DFT results

Q: What does hybrid DFT (HSE06) give for monoclinic silver lead bromide Ag2PbBr4(110) surface (C2/m) (d_slab = 4.2 Å)?
A: The E_vac − E_CBM is 4.39 eV.